| Crystal | System | Theory | Remark | Result |
|---|---|---|---|---|
| GaN(0001) having three Ga–OH and one Ga–H<sub>2</sub>O per four top-layer Ga atoms, with 2.9 Ga–OH per nm² then converted to Ga–Br | 1.05 nm² surface cell | r2SCAN+rVV10 | a rebuilt layer, which a real surface needn't reach; from a provisional projection; the polar slab has an unscreened field; the starting surface has a lower form | initial-state average ICOHP of the back bonds to N left unbroken, for surface Ga that gains 1 added Br neighbors -5.64 eV; mean ICOHP per intact Ga–N back bond in the modified surface, surface Ga carrying 1 added Br -5.66 eV |
| initially bare AlN(10-10) after substitution of 4.3 N per nm², each by 3 Cl | 0.93 nm² surface cell | r2SCAN+rVV10 | a rebuilt layer, which a real surface needn't reach; from a provisional projection | initial-state average ICOHP of the back bonds to N left unbroken, for surface Al that gains 1 added Cl neighbors -5.79 eV; mean ICOHP per intact Al–N back bond in the modified surface, surface Al carrying 1 added Cl -5.80 eV |
| β-Si<sub>3</sub>N<sub>4</sub>(10-10) after 0.8 exchange reactions per nm² on the bare surface, each replacing 2 N with 3 O | 1.32 nm² surface cell | r2SCAN+rVV10 | a rebuilt layer, which a real surface needn't reach; from a provisional projection | initial-state average ICOHP of the back bonds to N left unbroken, for surface Si that gains 1 added O neighbors -7.81 eV; mean ICOHP per intact Si–N back bond in the modified surface, surface Si carrying 1 added O -8.08 eV |
| cubic-phase TaN (100) surface, bare before adsorption, with 15.6 × 10¹⁴ O atoms/cm² adsorbed | 0.77 nm² surface cell | r2SCAN+rVV10 | a rebuilt layer, which a real surface needn't reach; from a provisional projection; r2SCAN+rVV10's magnetism here may be an artefact; the slab may be too thin; the starting surface has a lower form | initial-state average ICOHP of the back bonds to N left unbroken, for surface Ta that gains 3 added O neighbors -3.92 eV; mean ICOHP per intact Ta–N back bond in the modified surface, surface Ta carrying 3 added O -3.63 eV |